Computed values

PBEsol run on monoclinic Ga2Al5PAs6 in Cm, neutral P-on-Ga antisite defect (next to 3 As and 1 P), relative to the pure elements, supercell of 28 atoms finished: energy of formation = 2.3 eV
rVV10 run on monoclinic HfZrS2Se2 in Cm finished: mh* (harmonic average over directions) = 0.385 mₑ
r2SCAN+D3(BJ)+SOC run on hexagonal Fr3As in P6_3/mmc, (0001) facet, 22.7 Å slab (remark: doubtful) finished: vacuum work function = 1.6 eV
r²SCAN run on orthorhombic Cd5STe4 in Imm2, (100) facet, 6.7 Å slab finished: computed Eg = 1.9 eV
PBEsol run on tetragonal LaN2 in I4/mmm, C-for-N substitution, 4.17% C substitution finished: density of states within about 0.4 eV of the Fermi energy = 0.546 states/eV per atom
r2SCAN+SOC run on orthorhombic Ti5Ta5Si6 in Amm2, neutral Ta monovacancy (next to 5 Si, 4 Ta and 6 Ti), relative to the pure elements, supercell of 32 atoms (remark: doubtful: it includes the strain energy of another functional's geometry) finished: energy of formation = 3.1 eV
r2SCAN+rVV10 run on MgCdSTe in R3m, Ag substituting for Cd (next to 1 S and 3 Te), 1 in 8 (remark: doubtful: the moment doesn't fit the electron count, so bands are partly filled on this k-mesh) finished: total magnetic moment per cell = 0.556 μB, maximum spin magnetic moment on a single atom = 0.100 μB
BEEF-vdW run on monoclinic CdSn3Zn2O6 in Pm, Cl-for-O substitution (site 3 of 6), sublattice concentration 1/12 finished: computed widest band gap in the vicinity of the Fermi level = 0.634 eV, computed gap between the highest occupied and lowest unoccupied levels = 0.000 eV
HSE06 run on hexagonal Tl3AsO4 in P6_3 finished: cell volume per atom = 24 A^3/atom
HISS run on rhombohedral GaAl4N2As3 in R3m, (11-20) facet, 5.5 Å slab (remark: doubtful: the cells may differ in a second way, such as a distortion that only some of them made, so their differences needn't come from the stated change) finished: computed lowest direct band-gap energy E_dir = 1.513 eV
PBEsol run on TiMnFeAl in F-43m finished: C12 = 142.4 GPa, C44 = 118.8 GPa, maximum spin magnetic moment on a single atom = 1.571 μB, Poisson's ratio (Hill) = 0.283, longitudinal sound velocity vl (polycrystalline) = 7.103 km s⁻¹, transverse elastic wave velocity in the polycrystal = 3.907 km s⁻¹
r²SCAN run on cubic Al in P4_132, (001) facet, 10.4 Å slab finished: average nearest-neighbour interatomic distance = 2.686 Å, z_max − z_min of the slab's atomic positions = 9.427 Å, min. internuclear distance = 2.601 Å
r²SCAN run on orthorhombic TiTa5W6 in Immm, (001) facet, 20.3 Å slab finished: density of states within about 0.2 eV of the Fermi energy = 0.938 states/eV per atom
r²SCAN run on hexagonal La3TiBi5 in P6_3/mcm, Sc-for-La substitution, sublattice concentration 1/12 (remark: doubtful) finished: density of states within about 0.4 eV of the Fermi energy = 0.352 states/eV per atom
MACE-MPA-0 (machine-learned potential) run on Zr2TiPt2NiGe3 in Imm2 finished: formation energy = -0.8 eV per atom
PBEsol run on RhAu4, film, in (101) orientation,, thickness ≈ 10 Å, indexed as {531} in the underlying cubic cell, Pt substituted for the outermost Au finished: vacuum work function = 5.6 eV